Simulation summary

Hg4TeSe3 (P-43m) | LDA | formation energy -0.18 eV per atom
N3 Nb1 Ti2 (No. 71) | PET-OMat-S (machine-learned potential) | formation energy -1.50 eV per atom
Al2 B1 In1 P4 (No. 6) | GGA-PBEsol (remark: doubtful: it includes the strain energy of another functional's geometry) | formation energy -0.25 eV per atom
Hg1 Mg1 O4 Zn2 (No. 156) | WC (remark: doubtful: it includes the strain energy of another functional's geometry) | formation energy -1.51 eV per atom
tantalum(V) oxide (No. 59) | revPBE | formation energy -2.76 eV per atom; vs measured: Ta2O5 (orthorhombic): formation enthalpy -2048 kJ/mol
Se1 Te1 Zr1 (No. 156) | SevenNet-l3i5 (machine-learned potential) (remark: doubtful: it includes the strain energy of another functional's geometry) | formation energy -1.09 eV per atom
As1 Ca4 O1 Sb1 (No. 107) | GGA-PBEsol | formation energy -1.73 eV per atom
niobium diarsenide (No. 12) | revPBE (remark: doubtful: it includes the strain energy of another functional's geometry) | formation energy -0.44 eV per atom
Cu2MnGeS4 (Pmn21) | LDA (remark: doubtful: it includes the strain energy of another functional's geometry) | formation energy -0.44 eV per atom
Ga1 In1 O3 (No. 161) | r²SCAN+D4 (remark: doubtful: it includes the strain energy of another functional's geometry) | formation energy -1.96 eV per atom
Ge1 S2 Se2 Sn1 (No. 10) | PET-OMAD-S (machine-learned potential) (remark: doubtful: it includes the strain energy of another functional's geometry) | formation energy -0.29 eV per atom
CuIn2 (C2/m) | optB86b-vdW (remark: doubtful: it includes the strain energy of another functional's geometry) | formation energy 0.11 eV per atom
Ga1 Ge2 Sb1 Se5 (No. 156) | r²SCAN (remark: doubtful: it includes the strain energy of another functional's geometry) | formation energy -0.25 eV per atom
In2Al5GaAs5N3 (Pm) | GGA-PBEsol | formation energy -0.38 eV per atom
As3 Ga6 N2 P1 (No. 157) | r²SCAN | formation energy -0.28 eV per atom
Al5 Ga2 In1 Se5 Te3 (No. 6) | MACE-MPA-0+D3(BJ) (machine-learned potential) | formation energy -0.49 eV per atom
lanthanum dodecaboride (No. 225) | PBE+rVV10L (remark: doubtful: it includes the strain energy of another functional's geometry) | formation energy -0.19 eV per atom
ordered GaSe₀.₈₇₅S₀.₁₂₅ (No. 8) | PET-OMAD-S (machine-learned potential) (remark: doubtful: it includes the strain energy of another functional's geometry) | formation energy -0.56 eV per atom
Bi1 Sb1 Se1 Te2 (No. 160), nanosheet, 1 monolayer | revPBE+D3(BJ) | formation energy -0.14 eV per atom
Ag1 Ca2 Si1 (No. 38) | GGA-PBE | formation energy -0.34 eV per atom
WTe2 (Pmn21), sheet, 1 layer | rev-vdW-DF2 | formation energy 0.00 eV per atom
1T'-TaTe2 (C2/m) | PET-MAD-S 1.6 (machine-learned potential) (remark: doubtful: it includes the strain energy of another functional's geometry) | formation energy -0.42 eV per atom
Cu1 Ge1 In1 O6 Sn1 (No. 146) | GGA-PBE | formation energy -1.32 eV per atom
Mo2 O8 Ti1 V1 (No. 2) | RPBE (remark: doubtful: it includes the strain energy of another functional's geometry) | formation energy -2.04 eV per atom